Simulation summary

NiCp2 adsorbed on Al-terminated Ni2Al3(10-11)
functional: r2SCAN+rVV10//rev-vdW-DF2
remark: the same calculation in rev-vdW-DF2 missed its lab check on binding energies
harmonic free energy of adsorption at 10 Pa (200 °C): -0.20 eV
harmonic free energy of adsorption at 10 Pa (300 °C): 0.09 eV
harmonic free energy of adsorption at 10 Pa (400 °C): 0.37 eV